DFT results

- La3SnSb4S12 (No. 1), (10-1)-oriented surface: r2SCAN+rVV10 (remark: may be polar) specific surface energy 0.4 J/m^2
- NiGeSb2 (P21/c): r2SCAN meta-GGA compression modulus 88 GPa
- YCdGaGe (No. 164): r2SCAN meta-GGA total magnetic moment per atom 0.0 μB/atom
- TiAuGa2 (No. 123): r2SCAN meta-GGA formation energy from the elements -0.4 eV atom⁻¹
- VB3 (C2/m): r2SCAN meta-GGA V/N 8 Å³/atom
- NbZnAl2 (No. 123), (212)-oriented surface: r2SCAN meta-GGA work function φ 4.3 eV
- Ba2Sr2HfZr3O12 (No. 6): r2SCAN meta-GGA ρ 6.33 g cm⁻³, E_compound − E_competing phases 12 meV/atom, cohesion energy 6.86 eV atom⁻¹
- Hf3Mo2Si4 (No. 19), (031)-oriented surface: r2SCAN meta-GGA work function φ 4.2 eV
- W2Co5Ni (Amm2): r2SCAN meta-GGA V/N 12 Å³/atom
- CsNbSe2 (No. 187): r2SCAN+rVV10 total magnetic moment per atom 0.0 μB/atom
- NbO(AsO4) (No. 85): r2SCAN+rVV10 total magnetic moment per atom 0.0 μB/atom
- B1 aluminum nitride: r2SCAN meta-GGA G 240 GPa, E 558 GPa; vs observed: AlN (P63mc): shear modulus = 127 GPa (ceramic), Young's modulus = 310 GPa (ceramic, 99.8% pure)
- lithium dihydrogen arsenate (No. 15): r2SCAN+D4 calculated energy gap 4.4 eV
- MgHg3Se4 (No. 215): r2SCAN+rVV10 total magnetic moment per atom 0.0 μB/atom
- 2H-tin disulfide (No. 164): DD-RSH-CAM with spin-orbit coupling offset of the lowest direct gap above the band gap calculated with DD-RSH-CAM 0.44 eV
- NaBeN (No. 64), neutral nitrogen-site vacancy (VN): r2SCAN with the RPA's correction RPA-corrected E_f(V_N) 4.10 eV
- Ag2FeS3 (No. 9): r2SCAN meta-GGA total magnetic moment per atom 0.0 μB/atom
- ZrGaAl2 (No. 139): r2SCAN meta-GGA compression modulus 111 GPa
- Ba4Cu3O7 (No. 217): r2SCAN+U formation energy from the elements -2.0 eV atom⁻¹
- LiCo6Ge6 (No. 191), (10-11)-oriented surface: PET-MAD, on structures that it relaxed and DFT didn't (remark: on (10−11), O next to Co and Li, H to Co) activation energy for H2O* dissociation (ML potential energies and geometries) 0.69 eV, transition-state energy for H2O dissociation (MLIP energies and geometries) -0.08 eV, co-adsorption energy of neighbouring H2O fragments from a machine-learning interatomic potential at its own optimised geometries -1.13 eV
- CsNbWO5F2 (P21): r2SCAN+rVV10 ρ 5.71 g cm⁻³, E_compound − E_competing phases 14 meV/atom, cohesion energy 6.03 eV atom⁻¹
- Cs4HfIn4SiP8 (No. 23): DFT (PBEsol) total magnetic moment per atom 0.0 μB/atom
- HfTi3C3N (No. 6): r2SCAN meta-GGA total magnetic moment per atom 0.0 μB/atom
- MgNiIr5CdB2 (No. 136), (110)-oriented surface: r2SCAN meta-GGA work function φ 4.8 eV
- tellurium trioxide (No. 63): r2SCAN for the defects, against the other code's G0W0 band edges Fermi-level limit for hole doping measured upward from the one-shot GW valence band top 1.58 eV, depth of the n-type pinning level below the G₀W₀ quasiparticle CBM -1.97 eV
- V3Ni10Si (No. 12): r2SCANh ρ 8.41 g cm⁻³, E_compound − E_competing phases 45 meV/atom
- Nb3WIr2Pt6 (No. 25): DFT (PBEsol) compression modulus 296 GPa
- VPtB3 (Cmcm), (170) surface: DFT (PBEsol) specific surface energy 1.6 J/m^2
- RuN2 (Pnnm), (101) surface: r2SCAN meta-GGA molecular H2 adsorption energy (DFT, r2SCAN) -0.45 eV
- SrBe2N2 (No. 140): r2SCAN meta-GGA ρ 3.74 g cm⁻³, E_compound − E_competing phases -124 meV/atom, cohesion energy 5.01 eV atom⁻¹
- TlV3O8 (P21/m): HSE06 hybrid DFT calculated energy gap 2.6 eV
- CaBe2N2 (P4/mbm): r2SCAN meta-GGA formation energy from the elements -1.2 eV atom⁻¹